Simulation summary

## Ca3(BO3)2 (R-3c)
r²SCAN+U, at the ground state's structure results
Ce(III) 5d level depth below EC (est.): 1.33 eV

## NaSr23B8N24 (No. 123)
DFT-r2SCAN results
remark: the magnetic order is undecided
highest magnetic moment on any atom: 0.15 Bohr magnetons
magnetization: 0.01 T
magnitude of the spin polarisation P at the Fermi energy: 75 %

## Ba12V4O19(11-1) (No. 12)
DFT-r2SCAN results
surface formation energy: 0.57 J/m2

## Ba3Ge2Si2Te (No. 11)
r²SCAN+rVV10 results
bulk modulus K: 31 GPa

## In23MoAs8Te24 (Cm), (110) surface
r²SCAN+rVV10 results
surface formation energy: 0.43 J/m2

## SrGa6Al6O19 (No. 186)
DFT-HSE06 results
calculated bandgap: 4.92 eV

## Cu2MgSiTe3S (No. 8)
r²SCAN+rVV10 results
cell volume per atom: 24.9 Å3/atom

## Ag7V8O24 (No. 5)
DFT-r2SCAN results
bulk modulus K: 42 GPa

## WBeSi10C12 (P-42m)
DFT-r2SCAN results
magnetic moment per atom: 0.00 Bohr magnetons per atom

## ThNi (No. 63)
DFT-r2SCAN results
√⟨v_F²⟩: 4.72 10⁵ m/s
plasma energy along the a direction: 4.63 eV
b-axis plasma frequency: 3.89 eV
intraband plasma frequency for c-axis polarisation: 4.00 eV

## YZrB4(11-24) (No. 191)
DFT-r2SCAN results
E_vac − EF: 3.35 eV

## Zr4Mn3Fe3Co2 (No. 187)
DFT-r2SCAN results
enthalpy of formation: -0.20 eV atom⁻¹